DFT results

PET-OMat-S (machine-learned potential) gives MnFe2Co [P-6m2] (remark: without LO-TO splitting) a highest-frequency Γ mode without LO–TO splitting of 278 1/cm.
DFT-PBE gives Cu2MgHfO4 [P-3m1] (remark: doubtful: the gap is so narrow that the bands may be crossed or inverted) a theoretical Eg^dir of 0.378 eV.
DFT-PBEsol gives a sheet of Sb2STe2 (+0.75% biaxial strain in its plane) (remark: doubtful) an IP of 4.95 eV.
GW (G₀W₀@PBE) gives HfO2 [P42/nmc] (-1.5% uniaxial strain along [001]) a theoretical Eg^dir of 6.286 eV. As measured, unstrained HfO2 (phase not stated) has a smallest direct gap of 5.9 eV.
PBE0@PBE gives Ga8P3As3Sb2 [Pm] (+1.8% shear, axes [001] and [010]) (remark: doubtful: a single step from semilocal orbitals may not be sound here) a theoretical Eg^dir of 1.453 eV.
rSCAN predicts that HfTaC2 [P4/mmm] has a density of states within about 0.2 eV of the Fermi energy of 0.251 states/eV per atom and a Fermi-surface average of vF of 8.565 10⁵ m/s.
MACE-MPA-0+D3(BJ) (machine-learned potential) gives Mo2S3Se [P-3m1] (under biaxial strain of +3% in the (0001) plane, other dimensions fixed) an E(ε) − E(0) of 31.27 meV atom⁻¹ and a direction-averaged in-plane stress σip (positive for tension) of 8.272 GPa.
DFT-PBE gives Co4Ge7Si [C2] (+1.5% uniaxial deformation along [100], cell otherwise fixed) a mean NN distance of 2.452 angstrom, a distance from silicon to the closest atom in its first coordination shell of 2.432 angstrom and a maximum first-shell bond length around silicon of 2.432 angstrom.
DFT-PBEsol predicts that Li4AgInSn2 [R-3m] has a density of states within about 0.2 eV of the Fermi energy of 0.313 states/eV per atom.
DFT-PBEsol gives zirconium(IV) selenide (ZrSe2) [Fm-3m] (remark: doubtful) a density of states within about 0.2 eV of the Fermi energy of 0.528 states/eV per atom.
SCAN gives In4Al2N3P3 [Cm] a theoretical band gap Eg of 0.00 eV.
PET-OMat-S+D3(BJ) (machine-learned potential) gives InSb3SeTe5 [Pm] a volume of 30.2 Å³/atom.
GW (G₀W₀@PBEsol) gives lead zirconate titanate 50/50 (Pb2ZrTiO6) [Pmm2] a theoretical Eg^dir of 3.776 eV.
DFT (LDA) predicts that manganese monoselenide (MnSe) [F-43m] (spin-polarized, FM) has a spin polarisation in the vicinity of the Fermi level of -24.99 % and a largest local spin magnetic moment μ_spin of 3.792 Bohr magnetons.
DFT-PBEsol gives Al5P3As2 [R3m] (+1.5% biaxial strain in the (0001) plane) a hole effective mass (harmonic mean over directions) of 0.293 m_e, an E(ε) − E(0) of 5.035 meV atom⁻¹ and a direction-averaged in-plane stress σip (positive for tension) of 2.514 GPa.
DFT-PBE predicts that CuCd2GaSe4 [I-42m] has an a of 5.908 angstrom, a unit-cell edge length c of 11.97 angstrom, a crystallographic density Dx of 5.356 g/cm³ and a mean NN distance of 2.521 angstrom.
DFT-PBEsol gives ZrSi2O6 [C222] (+2.4% biaxial strain in the (001) plane, other dimensions held) an effective mass of electrons of 0.71 m_e.
DFT (LDA) gives Ba3W2O9 [R-3c] (+0.75% shear, axes [1-100] and [0001]) a mean NN distance of 2.078 angstrom, a distance from oxygen to the closest atom in its first coordination shell of 1.817 angstrom and a maximum first-shell bond length around oxygen of 2.070 angstrom.
DFT-PBE predicts that HgZn2Sn3P6 [P-4m2] (+1.5% (001) biaxial strain) has an E(ε) − E(0) of 3.026 meV atom⁻¹ and a direction-averaged in-plane stress σip (positive for tension) of 1.338 GPa.
DFT-PBEsol gives Ta3NbCo8 [R3m] (spin-polarized, FM) a net spin moment of 0.13 μB/atom.
DFT (LDA) predicts that CoZnSiO4 [Imma] (remark: doubtful: it includes the strain energy of another functional's geometry) has a formation enthalpy of -1.89 eV/atom.
DFT-PBE predicts that PdCoSi2 [Pmc21] has a formation enthalpy of -0.55 eV/atom.
DFT-HSE06 predicts that MgCdTe2 [R3m] has a theoretical Eg^dir of 2.184 eV.
DFT (LDA) gives Fe2PtNi [R-3m] a net spin moment of 1.58 μB/atom.